Computed values

* a free-standing (001) film of 6 cation layers cut from polar orthorhombic (Pca21) HfO2, polar axis c, with 1 × (O replaced by N on the positive face and O replaced by F on the negative face) per 26 Å² cell: r²SCAN+rVV10 (remark: not checked against measurements) (d_1,2 − d<sub>bulk</sub>)/d<sub>bulk</sub> for cation planes numbered from the +P face -11.5 %, (d_2,3 − d<sub>bulk</sub>)/d<sub>bulk</sub> for cation planes numbered from the +P face 0.9 %, (d_3,4 − d<sub>bulk</sub>)/d<sub>bulk</sub> for cation planes numbered from the +P face -1.0 %, (d_4,5 − d<sub>bulk</sub>)/d<sub>bulk</sub> for cation planes numbered from the +P face 0.4 %, (d_5,6 − d<sub>bulk</sub>)/d<sub>bulk</sub> for cation planes numbered from the +P face -1.1 %
* M-phase (P21/c) ZrO<sub>2</sub> (-111) film with 5 layers of metal ions and vacuum on both sides, with 2 × (O replaced by NH) on each face per 44 Å² cell: r²SCAN+rVV10 (remark: not checked against measurements) deviation of the cation interplanar spacing d_1,2 from its bulk value (planes indexed from the surface, averaged over the two film surfaces) -0.8 %, deviation of the cation interplanar spacing d_2,3 from its bulk value (planes indexed from the surface, averaged over the two film surfaces) 0.5 %
* a free-standing (100) film of 7 cation layers cut from anatase (I41/amd) TiO2, bare: r²SCAN+rVV10 (remark: this method missed its lab check) deviation of the cation interplanar spacing d_1,2 from its bulk value (planes indexed from the surface, averaged over the two film surfaces) -12.3 %, deviation of the cation interplanar spacing d_2,3 from its bulk value (planes indexed from the surface, averaged over the two film surfaces) 8.5 %, deviation of the cation interplanar spacing d_3,4 from its bulk value (planes indexed from the surface, averaged over the two film surfaces) -2.1 %
* M-phase (P21/c) Hf<sub>0.5</sub>Zr<sub>0.5</sub>O<sub>2</sub> (111) film with 5 layers of metal ions and vacuum on both sides, Hf and Zr in alternate planes, with 1 H2O taken up on each face per 49 Å² cell: r²SCAN+rVV10 (remark: not checked against measurements; sensitive to the arrangement of H) interlayer relaxation between cation layers 1 and 2 relative to the bulk (numbered from the surface with the higher vacuum level) 0.3 %, interlayer relaxation between cation layers 2 and 3 relative to the bulk (numbered from the surface with the higher vacuum level) 0.3 %, interlayer relaxation between cation layers 3 and 4 relative to the bulk (numbered from the surface with the higher vacuum level) 0.3 %, interlayer relaxation between cation layers 4 and 5 relative to the bulk (numbered from the surface with the higher vacuum level) 0.2 %
* free-standing (110) film of 8 cation layers cut from zinc blende (F-43m) AlN, indexed on a 4.4 × 4.4 × 4.4 Å cell, bare: r²SCAN+rVV10 (remark: this method missed its lab check) deviation of the cation interplanar spacing d_1,2 from its bulk value (planes indexed from the surface, averaged over the two film surfaces) -15.5 %, deviation of the cation interplanar spacing d_2,3 from its bulk value (planes indexed from the surface, averaged over the two film surfaces) 4.0 %, deviation of the cation interplanar spacing d_3,4 from its bulk value (planes indexed from the surface, averaged over the two film surfaces) -1.1 %, deviation of the cation interplanar spacing d_4,5 from its bulk value (planes indexed from the surface, averaged over the two film surfaces) 0.7 %